According to r²SCAN+rVV10, tricarbonyl(trimethylenemethane)ruthenium adsorbed on a full inhibitor layer of trichloro(propyl)silane (bound by Si(nPr)Cl3 + H* → SiC3H7Cl2* + HCl; 2.6 per nm²), less one molecule per cell, on amorphous Si3N4 with 4.3 NH2 and 4.3 NH per nm² (1.16 nm² cell) (remark: not checked against measurements; one patch of a glass that a learned potential made; the slab has a lower form) has a molecular adsorption energy (negative if bound) of -0.52 eV.
According to r²SCAN+rVV10, H2 adsorbed on a full inhibitor layer of HCOOH (bound by HCOOH + OH* → CHO2* + H2O; 4.5 per nm²) on a-Al2O3 (7.2 OH/nm²) (1.11 nm² surface unit cell) (remark: this method missed its lab check on layers' densities and losses; one patch of a glass that a learned potential made; the slab has a lower form) has a molecular adsorption energy (negative if bound) of -0.07 eV.
At the optB88-vdW//r²SCAN+rVV10 level, methoxo(methyl)bis(methylcyclopentadienyl)hafnium adsorbed on a full inhibitor layer of ethanol (bound by EtOH → C2H5O* + ½ H2; 6.7 per nm²), less one molecule per cell, on clean W(110) surface (1.48 nm² surface unit cell) (remark: not checked against measurements; the reference layer relaxed to a lower form) shows a molecular adsorption energy (negative if bound) of -0.85 eV.
At the rev-vdW-DF2//r²SCAN+rVV10 level, bis(cyclopentadienyl)dihydridomolybdenum adsorbed on a full inhibitor layer of acetylacetone (enol) (bound by Hacac → C5H7O2* + ½ H2; 3.3 per nm²) on clean Mo(110) surface (1.54 nm² surface unit cell) (remark: not checked against measurements) shows a molecular adsorption energy (negative if bound) of -0.53 eV.
According to rev-vdW-DF2//r²SCAN+rVV10, tricarbonyl(2,3-dimethylbutadiene)ruthenium adsorbed on a full inhibitor layer of ethanol (bound by EtOH → C2H5O* + ½ H2; 4.7 per nm²) on bare Cu(111) (1.48 nm² cell) (remark: not checked against measurements) has a molecular adsorption energy (negative if bound) of -0.39 eV.
At the ωB97M-V//r²SCAN+rVV10 level, H2O adsorbed on a full inhibitor layer of butylamine (bound by BuNH2 + OH* → C4H10N* + H2O; 4.2 per nm²) on a-HfO2 (6.7 OH/nm²) (1.19 nm² surface unit cell) (remark: r2SCAN+rVV10 missed its lab check on layers' densities and losses; one patch of a glass that a learned potential made) shows a molecular adsorption energy (negative if bound) of -0.74 eV.
According to r²SCAN+rVV10, H2 adsorbed on methylated amorphous SiO2 model of SiOCH (2.8 × 10¹⁴ Si-CH3/cm², 1.4 × 10¹⁴ OH/cm²) following chemisorption by O-H* + MoOF4 → O-MoOF3* + HF (1.45 nm² surface unit cell) (remark: not checked against measurements; one patch of a glass that a learned potential made; the reference surface relaxed to a lower form; the slab may have a lower form) has a molecular adsorption energy (negative if bound) of -0.11 eV.
At the optB88-vdW//r²SCAN+rVV10 level, trimethylaluminium adsorbed on clean Ru(0001) surface (1.01 nm² surface unit cell) (remark: not checked against measurements) shows a molecular adsorption energy (negative if bound) of -1.68 eV.
According to optB88-vdW//r²SCAN+rVV10, WF6 adsorbed on a full inhibitor layer of acetylacetone (enol) (bound by Hacac → C5H7O2* + ½ H2; 3.4 per nm²), less one molecule per cell, on clean TiN(100) (1.78 nm² surface unit cell) (remark: not checked against measurements; it binds more strongly between the inhibitors; its electronic state is in doubt; the adsorbed precursor is ionized, so this holds only at about one per cell) has a molecular adsorption energy (negative if bound) of -1.23 eV.
According to rev-vdW-DF2//r²SCAN+rVV10, bis(ethylcyclopentadienyl)ruthenium adsorbed on a full inhibitor layer of acetic acid (bound by AcOH + OH* → C2H3O2* + H2O; 3.4 per nm²) on amorphous WO3 slab with a surface OH density of 4.1 per nm², modeling the native oxide on tungsten (1.46 nm² surface unit cell) (remark: not checked against measurements; may be too low, as electrons probably enter the slab's coarsely sampled conduction band; one patch of a glass that a learned potential made) has a molecular adsorption energy (negative if bound) of -0.79 eV.
At the HSE06-D3(BJ)//r²SCAN+rVV10 level, trimethoxy(propyl)silane adsorbed on hydroxylated ZrO2(-111) in the monoclinic phase, with 4.5 bridging OH/nm² (1.33 nm² surface unit cell) (remark: not checked against measurements; includes a rearrangement of the surface) shows a molecular adsorption energy (negative if bound) of -2.48 eV.